Computed values

crystal, space group, system, functional, remark, total energy with respect to the rutile-type structure [meV/atom]
GeO₂, I4₁/amd, -, MACE-MPA-0 (machine-learned potential), -, 51.33
anatase (TiO₂), -, -, LDA, doubtful: it includes the strain energy of another functional's geometry, -11.15
rutile-type MgF₂, -, "input structure in space group 58, Pnnm", PBEsol, doubtful: it includes the strain energy of another functional's geometry, -0.02